Calculated properties

compound  symmetry  case  method  remark  result
alpha-Al2O3  -  magnesium-copper pair (Mg_Al–Cu_i), charge -1, spin 1/2, about C3 symmetry, nucleus: O with 3 Al at 1.79 to 1.88 Å and 1 Cu at 2.14 Å, 2.38 Å from the atom with the most spin, mean of 3 alike  PBEsol on HSE06 geometries  this charge is never the stable one; the sign means little, as η is near 1  ¹⁷O quadrupolar coupling constant C_Q 1.43 MHz
HfO2  Pca21  Sc on Hf's site next to Zr on Hf's site, charge 0, spin 1/2, about C1 symmetry, nucleus: O with 3 Hf at 2.04 to 2.16 Å, 2.74 Å from the atom with the most spin  r²SCAN on HSE06 geometries  the electron may be partly the host's own  ¹⁷O quadrupolar coupling constant C_Q 2.22 MHz; local spin population from Voronoi analysis 0.029 electrons